1. OH-terminated amorphous HfO2 (6.7 OH nm⁻²), reaction C7H8N* + H* → toluidine at a full inhibitor layer of p-toluidine (bound by toluidine + OH* → C7H8N* + H2O; 4.2 per nm²), 1.19 nm² cell: rev-vdW-DF2//r2SCAN+rVV10 (remark: r2SCAN+rVV10 missed its lab check on layers' densities and losses; one patch of a glass that a learned potential made) activation barrier 0.60 eV, energy of reaction to the adsorbed products 0.27 eV, reaction energy to the separated products 1.27 eV, gaseous product desorption energy 1.00 eV